CsTl$_{2}$AsO$_{4}$ in Imm2 was studied in r²SCAN, where its effective mass of electrons along the crystallographic b axis equals 0.30 m₀, its electron mass parallel to the a-axis equals 0.50 m₀ and its effective electron mass in the c direction equals 0.85 m₀.
Within r2SCAN+rVV10, Cs$_{3}$Ag$_{2}$PdCl$_{9}$ in P-3m1 is found to have a product of resistivity and electron mean free path along the least favourable axis of 90.7 ×10⁻¹⁶ Ω m².
YZn$_{3}$As$_{3}$ in Ama2 was studied in r2SCAN shifted to the HSE06 gap, where its long-wavelength refractive index equals 3.49, its clamped-ion dielectric permittivity ε(∞) equals 12.2, its real part of the complex refractive index at 589 nm equals 4.56, its zero-frequency electronic birefringence Δn(0) equals 0.031, its refractive-index anisotropy at 589 nm equals 0.556 and its optical absorption edge at 1 μm⁻¹ (direct transitions only) equals 1.82 eV.
Ti$_{2}$Pt in I4/mmm was studied in r²SCAN, where its N(E$_{F}$) with SOC equals 0.52 per eV per atom and its cohesive energy E$_{c}$ including the spin-orbit interaction equals 5.56 eV atom⁻¹.
LaCoNi$_{2}$Ga$_{4}$ in R-3m was studied in r²SCAN, where its V$_{zz}$ at the La nucleus equals 4.12 ×10²¹ V/m², its asymmetry parameter of the electric field gradient at La equals 0.04, its abs(C$_{Q}$) for La equals 20.5 MHz, its highest La NQR frequency equals 4.40 MHz, its V$_{zz}$ at the Co nucleus equals 0.43 ×10²¹ V/m² and its asymmetry parameter of the electric field gradient at Co equals 0.38.
double perovskite Sr$_{2}$SmSbO$_{6}$ was studied in r2SCAN shifted to the HSE06 gap (remark: 4f levels left out), where its optical absorption edge at 1 μm⁻¹ (direct transitions only) equals 6.03 eV, its calculated onset energy in excess of the band gap E$_{g}$ equals 0.40 eV, its optical absorption edge at 10 μm⁻¹ (direct transitions only) equals 6.39 eV, its 589 nm absorption coefficient due to k-conserving transitions equals 0.00 per μm and its ideal PCE at 0.5 μm absorber thickness (direct transitions only) equals 0.0 %.
Within r²SCAN, Pd$_{3}$SnTe in Pmc2$_{1}$ is found to have a number of 5s electrons per tellurium atom in filled states of 1.8, a normalized first moment of the occupied Te 5s projected density of states about E$_{F}$ of -12.09 eV, a number of 5p electrons per tellurium atom in filled states of 4.1 and a normalized first moment of the occupied Te 5p projected density of states about E$_{F}$ of -4.03 eV.
Ce6US12 in R-3 was studied in r2SCAN+rVV10, where its N(E$_{F}$) with SOC equals 1.06 per eV per atom.
Y$_{2}$Co$_{2}$NiB$_{6}$ in Cmmm was studied in r²SCAN, where its V$_{zz}$ at the Ni nucleus equals 2.96 ×10²¹ V/m², its asymmetry parameter of the electric field gradient at Ni equals 0.87, its abs(C$_{Q}$) for Ni equals 11.6 MHz and its highest Ni NQR frequency equals 6.48 MHz.
Ca$_{2}$Cu$_{3}$Al$_{2}$ in C2/m was studied in r²SCAN, where its Drude plasma energy ħΩ_p equals 4.40 eV, its rms Fermi velocity ⟨v_F²⟩^(1/2) equals 5.76 ×10⁵ m/s, its product of electrical resistivity ρ and carrier mean free path λ equals 16.0 ×10⁻¹⁶ Ω m², its minimum plasma energy ħω_p equals 2.73 eV, its ω$_{p}$,max equals 5.70 eV and its ρ$_{0λ}$ along the best axis equals 10.7 ×10⁻¹⁶ Ω m².
Within r²SCAN, ordered Hf$_{0.5}$Zr$_{0.5}$P in P6$_{3}$mc is found to have a CIELAB lightness L* of 77, a colour parameter a* of -2, a b* (CIELAB color) of 11 and a colour coordinate C* (CIELAB) of 11.
Within r2SCAN+rVV10, C$_{16}$H$_{14}$AuI$_{3}$N$_{2}$S$_{4}$ in P2$_{1}$/m is found to have an average volume of nitrogen atoms by Bader partitioning of 10.6 Å³, an average volume of hydrogen atoms by Bader partitioning of 6.4 Å³, an average volume of gold atoms by Bader partitioning of 28.0 Å³, an average volume of carbon atoms by Bader partitioning of 10.0 Å³, an average volume of sulfur atoms by Bader partitioning of 25.4 Å³ and an average volume of iodine atoms by Bader partitioning of 47.6 Å³.
Within r²SCAN, Ca$_{6}$Au$_{3}$Ge$_{5}$ in Cm is found to have a Ca-3d N(E$_{F}$) per eV per Ca atom of 0.29, an Au-5d N(E$_{F}$) per eV per Au atom of 0.096, a Ge-4s N(E$_{F}$) per eV per Ge atom of 0.012 and a Ge-4p N(E$_{F}$) per eV per Ge atom of 0.42.
Au$_{5}$Bi$_{2}$Sb$_{2}$ in C2/m was studied in r2SCAN+rVV10, where its electronic DOS at the Fermi energy equals 0.36 per eV per atom.
BeBrF in P21/c was studied in HSE06, where its calculated minimum direct band gap equals 6.86 eV and its calculated band-gap energy (incl. SOC) equals 6.82 eV.
Within r²SCAN, BaCdO$_{2}$ in Pnma is found to have an average volume of barium atoms by Bader partitioning of 23.1 Å³, an average volume of cadmium atoms by Bader partitioning of 16.0 Å³ and an average volume of oxygen atoms by Bader partitioning of 14.3 Å³.